DFT results

PET-OMat-S (machine-learned potential) predicts that ScAuSnS4 (Imma) has a formation energy per atom of -0.81 eV per atom. RPA@r²SCAN gives AuPS₂ (Pm) a formation energy per atom of -0.18 eV per atom.